Simulation summary

clean RuO$_2$(110), ordered monolayer of the carboxylic acid C7H6O2 (R-COOH → RCOO* + H*, R = phenyl, H* on a surface anion) by r2SCAN+rVV10 on rev-vdW-DF2 geometries (remark: this kind of calculation missed its lab check; r2SCAN+rVV10's magnetism here may be an artefact; at one density or more, not every molecule is bonded to the surface; at one density or more, protons moved, so the layer isn't quite the equation's product; at one density or more, without spin, though the layer may be magnetic) -> molecular areal density of lowest energy per molecule (candidates 2.55, 3.4 and 5.1) 2.55 molecules/nm²
clean RuAl(110), ordered monolayer of the phosphonic acid C4H11O3P (R-PO(OH)2 → RPO3H* + ½ H2, R = butyl) by BEEF-vdW on rev-vdW-DF2 geometries (remark: this kind of calculation missed its lab check; r2SCAN+rVV10's magnetism here may be an artefact) -> grafting density σ with the lower energy per molecule (tested at 3.19 and 3.99) 3.19 molecules/nm²
uncoated wurtzite-phase ZnO (10-10), ordered monolayer of the sulfonic acid C4H10O3S (R-SO3H → RSO3* + H*, R = butyl, H* on a surface anion) by r2SCAN+rVV10 on rev-vdW-DF2 geometries (remark: this kind of calculation missed its lab check) -> molecular areal density of lowest energy per molecule (candidates 2.39, 2.98 and 3.98) 2.98 molecules/nm²
bare Au(111), ordered monolayer of the alcohol C18H38O (R-OH → RO* + ½ H2, R = octadecyl) by rev-vdW-DF2 (remark: this kind of calculation missed its lab check; without the herringbone reconstruction) -> molecular areal density of lowest energy per molecule (candidates 3.92, 4.58 and 5.49) 4.58 molecules/nm²
bare Ni(111), ordered monolayer of the alkyne C10H18 (R-C≡CH → RCC* + ½ H2, R = octyl) by r2SCAN+rVV10 on rev-vdW-DF2 geometries (remark: this kind of calculation missed its lab check) -> molecular areal density of lowest energy per molecule (candidates 3.85, 4.81 and 5.5) 4.81 molecules/nm²
bare monoclinic ZrO$_2$(-111) substrate, ordered monolayer of C6H6O (R-OH → RO* + H*, R = phenyl, H* on a surface anion) by rev-vdW-DF2 (remark: this kind of calculation missed its lab check) -> grafting density σ with the lower energy per molecule (tested at 2.25 and 4.51) 2.25 molecules/nm²
bare tetragonal SrTiO3(001), TiO2-ended, ordered monolayer of the amine C18H39N (R-NH2 → RNH2*, R = octadecyl) by rev-vdW-DF2 (remark: this kind of calculation missed its lab check) -> grafting density σ with the lower energy per molecule (tested at 3.3 and 4.95) 3.30 molecules/nm²
uncovered (110) surface of GeO$_2$ with the rutile structure, ordered monolayer of the carboxylic acid C19H38O2 (R-COOH → RCOO* + H*, R = octadecyl, H* on a surface anion) by rev-vdW-DF2 (remark: this kind of calculation missed its lab check; sensitive to the slab's thickness) -> molecular areal density of lowest energy per molecule (candidates 2.8, 3.74 and 4.2) 3.74 molecules/nm²
bare Cu(100), ordered monolayer of the carboxylic acid C13H10O2 (R-COOH → RCOO* + ½ H2, R = biphenyl-4-yl) by optB88-vdW on rev-vdW-DF2 geometries (remark: this kind of calculation missed its lab check) -> molecular areal density of lowest energy per molecule (candidates 3.94, 4.51 and 5.26) 4.51 molecules/nm²
clean Rh(111), ordered monolayer of the alkyne C10H18 (R-C≡CH → RCC* + ½ H2, R = octyl) by r2SCAN+rVV10 on rev-vdW-DF2 geometries (remark: this kind of calculation missed its lab check) -> molecular areal density of lowest energy per molecule (candidates 4.02, 4.6 and 5.36) 4.02 molecules/nm²
clean Pt(111), ordered monolayer of the alkyne C20H38 (R-C≡CH → RCC* + ½ H2, R = octadecyl) by BEEF-vdW on rev-vdW-DF2 geometries (remark: this kind of calculation missed its lab check; at one density or more, includes a rearrangement of the surface) -> molecular areal density of lowest energy per molecule (candidates 3.75, 4.28 and 5) 3.75 molecules/nm²
clean Ta(110), ordered monolayer of the phosphonic acid C2H7O3P (R-PO(OH)2 → RPO3H* + ½ H2, R = ethyl) by r2SCAN+rVV10 on rev-vdW-DF2 geometries (remark: this kind of calculation missed its lab check) -> molecular areal density of lowest energy per molecule (candidates 3.72, 4.35 and 5.21) 3.72 molecules/nm²
clean Ag(111), ordered monolayer of the alkyne C10H18 (R-C≡CH → RCC* + ½ H2, R = octyl) by optB88-vdW on rev-vdW-DF2 geometries (remark: this kind of calculation missed its lab check) -> molecular areal density of lowest energy per molecule (candidates 3.97, 4.63 and 5.56) 5.56 molecules/nm²
clean Al(111), ordered monolayer of the carboxylic acid C7HF5O2 (R-COOH → RCOO* + ½ H2, R = pentafluorophenyl) by BEEF-vdW on rev-vdW-DF2 geometries (remark: this kind of calculation missed its lab check) -> molecular areal density of lowest energy per molecule (candidates 2.9, 3.63 and 4.15) 3.63 molecules/nm²